First-principles data

The reaction Si2H6(g) → Si2H5* + H* (dissociative adsorption) at the two atoms of one dimer (bare Si and bare Si) on bare Si(001)-2×1 in a supercell containing four dimers (1.18 nm² surface cell) was studied in transition-state theory on rev-vdW-DF2//r2SCAN+rVV10 (remark: r2SCAN+rVV10 missed its lab check on barriers), where its base-10 logarithm of the per-site rate (s⁻¹, per free site) of barrier crossing from the gas at 1 Torr and 400 °C equals 3.4, its base-10 logarithm of the per-site rate (s⁻¹, per free site) of barrier crossing from the gas at 1 Torr and 600 °C equals 2.9, its base-10 logarithm of the per-site rate (s⁻¹, per free site) of barrier crossing from the gas at 1 Torr and 800 °C equals 2.7, its base-10 logarithm of the per-site rate (s⁻¹, per free site) of barrier crossing from the gas at 1 Torr and 1000 °C equals 2.5, its log₁₀ of the first-order rate constant for reaction from the adsorbed state, in s⁻¹, at 400 °C equals 10.9 and its log₁₀ of the first-order rate constant for reaction from the adsorbed state, in s⁻¹, at 600 °C equals 11.2.
Within transition-state theory on r2SCAN+rVV10, the reaction O-SiCl3* + H2O → O-SiCl2(OH)* + HCl (co-reactant's ligand exchange; following O-H* + SiCl4 → O-SiCl3* + HCl; the grafted Si is bonded to one O of the surface) on α-cristobalite SiO2(101) with 4.9 single silanols per nm² (1.63 nm² cell) (remark: this method missed its lab check on barriers; a higher saddle may lie on the way) is found to have a base-10 logarithm of the per-site rate (s⁻¹, per free site) of barrier crossing from the gas at 1 Torr and 100 °C of 1.7, a base-10 logarithm of the per-site rate (s⁻¹, per free site) of barrier crossing from the gas at 1 Torr and 200 °C of 1.4, a base-10 logarithm of the per-site rate (s⁻¹, per free site) of barrier crossing from the gas at 1 Torr and 300 °C of 1.2, a base-10 logarithm of the per-site rate (s⁻¹, per free site) of barrier crossing from the gas at 1 Torr and 400 °C of 1.0, a log₁₀ of the first-order rate constant for reaction from the adsorbed state, in s⁻¹, at 100 °C of 3.4 and a log₁₀ of the first-order rate constant for reaction from the adsorbed state, in s⁻¹, at 200 °C of 5.0.